Crystal	Symmetry	Case	Theory	Remark	Result
rhombohedral LaGaO3	R-3c	Ga on La's site	DD-RSH-CAM	-	(2+/+) thermodynamic transition level above the valence band edge 1.72 eV; (2+/+) thermodynamic transition level below the conduction band edge 4.78 eV; (+/0) thermodynamic transition level above the valence band edge 1.75 eV; (+/0) thermodynamic transition level below the conduction band edge 4.74 eV; (0/2−) thermodynamic transition level above the valence band edge 4.03 eV; (0/2−) thermodynamic transition level below the conduction band edge 2.47 eV
γ-TeO2	-	(001) surface plane, outermost layer O, subsurface Te, from the bulk band edges	r2SCAN meta-GGA	-	ionization potential (IP) 5.70 eV
MoS2	-	H migration by the interstitial mechanism, bulk 2H, charge -1	r2SCAN meta-GGA	this method missed its lab check	E_mig (within the (0 0 1) plane) 0.29 eV
AgV(SO4)2	R-3, rhombohedral	(10-11) surface plane, outermost layer half a layer of VO2, subsurface O	r2SCAN+U	-	calculated surface gap 1.68 eV
intermetallic Sr2IrIn8	P4/mmm, tetragonal	(101) surface plane, outermost layer half a layer of In, subsurface In and Sr	r2SCAN meta-GGA	-	surface formation energy 0.68 J/m2
GeSb4Se7	P-3m1, trigonal	(0001) surface plane, outermost layer Se, subsurface Sb, Se and Ge, from the bulk band edges	r2SCAN+rVV10	-	ionization potential (IP) 5.03 eV
tantalum niobium carbide (Ta5NbC6)	C2/m, monoclinic	(001) surface plane, outermost layer half a layer of Ta2Nb, subsurface 3 C	r2SCAN meta-GGA	-	average surface stress (f_xx + f_yy)/2 (positive in tension) 0.3 N/m
RbBS3	P21/c	B vacancy	r2SCAN with HSE06 band edges	further charges may be stable	(+/0) thermodynamic transition level above the valence band edge 0.67 eV; (+/0) thermodynamic transition level below the conduction band edge 2.80 eV; (0/−) thermodynamic transition level above the valence band edge 1.03 eV; (0/−) thermodynamic transition level below the conduction band edge 2.44 eV; (−/2−) thermodynamic transition level above the valence band edge 2.45 eV; (−/2−) thermodynamic transition level below the conduction band edge 1.02 eV
ordered Mg0.25Cd0.75Te	Amm2, orthorhombic	indium replacing cadmium (In_Cd), Wyck. 2a, frac. coords. 0 0 0.5	DD-RSH-CAM	further charges may be stable	(+/−) thermodynamic transition level above the valence band edge 2.23 eV; (+/−) thermodynamic transition level below the conduction band edge 0.15 eV
intermetallic Y2NbRu2	Immm, orthorhombic	(101) surface plane, outermost layer half a layer of Nb, subsurface Y	r2SCAN meta-GGA	-	WF 3.00 eV
LuNb6Cl18	R-3	(10-11) surface, ending in Cl over 2 Cl, from the bulk band edges	HSE06 hybrid DFT	-	ionization potential (IP) 5.64 eV
intermetallic Sc6Zn5Sn	Cmmm, orthorhombic	(010) surface plane, outermost layer Zn, subsurface Sc2Zn	r2SCAN meta-GGA	-	WF 3.90 eV
sodium copper chromium fluoride (Na2CuCrF7)	Pnma, orthorhombic	(001) surface plane, outermost layer 2 F, subsurface NaCr, from the bulk band edges	r2SCAN+U	-	ionization potential (IP) 5.63 eV
ZnSe	F-43m	Fe migration by the interstitial mechanism, zinc-blende, charge +1, unpaired electrons: 3	r2SCAN meta-GGA	The search reached its limit of time before it had tried every likely hop, so a lower path is likelier than usual	migration barrier in all three dimensions 0.41 eV
c-In2O3	-	aluminum replacing indium adjacent to zinc replacing indium (Al_In–Zn_In)	PBE0	the host may rearrange around Al_In–Zn_In(+1); the host may rearrange around Zn_In(+1)	E_bind (positive means attraction) for Al_In^{×} + Zn_In^{•} ⇌ (Al_In–Zn_In)^{•} 0.34 eV
scandium tantalum oxide (ScTaO4)	Pnc2, orthorhombic	tantalum-on-scandium antisite defect (Ta_Sc)	r2SCAN with HSE06 band edges	further charges may be stable	luminescence band width at 300 K for capture of a hole by the defect with charge +1 0.64 eV